Computed values

When the (110) surface of Sr2AgZn (space group P4/mmm) (10.9 Å film) is calculated with PBEsol, the DOS near E_F (about ±0.2 eV) is 0.805 states/eV per atom. We ran HSE12+SOC on In3Al2NP4 (space group Cm) and found that its calculated electronic band gap is 1.54 eV. When the (001) surface of Zr2RhNi6 intermetallic (space group C2/m) (12.0 Å thick film) is calculated with BEEF-vdW (remark: doubtful: it includes the strain energy of another functional's geometry), the surface formation energy is 2.18 J/m^2. We ran LDA on the (10-10) surface of vanadium chromium germanide (V3Cr3Ge2) (space group R32) (9.4 Å thick film) and found that its DOS near E_F (about ±0.2 eV) is 0.963 states/eV per atom. We ran r2SCAN on the (110) surface of Ti2CrCo intermetallic (space group P4/mmm) (10.4 Å thick film) (remark: doubtful) and found that its magnetization M is 0.57 μ_B/atom. We ran WC on the (11-20) surface of Sr3InO (space group P63/mmc) (10.9 Å film) (remark: doubtful: it includes the strain energy of another functional's geometry) and found that its surface formation energy is 0.89 J/m^2. We ran HSE06 on the (100) surface of AgNbSe3 (space group Cmcm) (6.9 Å film) and found that its E_vac − E_CBM is 4.94 eV. When an ultrathin sheet of ruthenium iodide (RuI3) (space group R-3) (thickness 1 layer) is calculated with TM, the work function is 5.31 eV. We ran HSE06 on Ba3In2O4S2 (101) (space group I4/mmm) (12.7 Å thick film) and found that its calculated electronic band gap is 1.45 eV. We ran PBEsol on a neutral vacant Zr site (site 2 of 2) in Zr3In intermetallic (space group I4/mmm) (calculated in a cell of 36 atoms) and found that its DOS near E_F (about ±0.4 eV) is 0.989 states/eV per atom. When a sheet of Hf2S3Te (space group Pm) (1 layer) is calculated with r2SCAN+D3(BJ), the cleavage energy is 0.30 J/m^2. We ran PET-OMAD-S (machine-learned potential) on neutral Zn on the Cd site (site 1 of 3) in cadmium mercury zinc sulfide (Cd3HgZnS5) (space group P1) (30-atom host supercell, chemical potentials taken from the elemental phases) and found that its E_form is -0.29 eV.